Simulation summary

Task: estimate the PBEsol result for interstitial H at the (114)[1-10] symmetric tilt grain boundary in C11b WSi2 (one solute atom per 0.82 nm²) (remark: not checked against measurements).
Answer: E_seg,min (bulk interstitial reference in WSi2, negative = bound) -1.04 eV

Q: What does RPBE give for interstitial F at the tetragonal WSi2(110)/Si-terminated 3C-SiC(111) coincidence interface (Γ = 1/0.71 atoms/nm², 4:9 interface supercell, twisted by 0.2°, SiC lattice strained -1.7% and -2.5%) (remark: not checked against measurements; an idealized interface, with no sites tried inside the SiC)?
A: The E_seg,min (bulk interstitial reference in WSi2, negative = bound) is -4.38 eV.

Q: What does r2SCAN give for interstitial F at the coincidence interface of tetragonal WSi2(110) with Ti-terminated TiN(111) (one solute atom per 0.71 nm², matched at 4:9 surface cells, rotated by 0.2°, TiN strained by 1.2% and 0.4%) (remark: not checked against measurements; an idealized interface, with no sites tried inside the TiN)?
A: The E_seg,min (bulk interstitial reference in WSi2, negative = bound) is -4.61 eV.